DFT results

| Formula | Space group | Functional | Remark | Alloy formation enthalpy from the Fm-3m parent compounds Y6SnSiC2 and La6SnSiC2 [meV/atom] |
|---|---|---|---|---|
| SnY4La2SiC2 | No. 139 | WC | doubtful: it includes the strain energy of another functional's geometry | 38.39 |